Simulation summary

Compound & Symmetry & Method & Result \\
\hline
Ba2LuSbO6 & Fm-3m & r2SCAN & effective hole mass m$_{h}$* along the direction of largest mass 2.73 m_e; vertical energy spacing from the valence band edge to the next band below 0.00 eV; smallest vertical gap to the next band up among states near the conduction band edge 0.94 eV; minimum energy spacing between the highest and second-highest valence bands near the band edge 0.00 eV; energy separation between the CBM and the opposite-spin conduction band edge 0.00 eV; energy separation between the VBM and the opposite-spin valence band edge 0.00 eV \\
Te$_{3}$S & P3$_{1}$21 & r2SCAN & effective hole mass m$_{h}$* along the direction of largest mass 0.61 m_e; vertical energy spacing from the valence band edge to the next band below 0.53 eV; smallest vertical gap to the next band up among states near the conduction band edge 0.00 eV; minimum energy spacing between the highest and second-highest valence bands near the band edge 0.03 eV; valence-band complexity factor 19.3 \\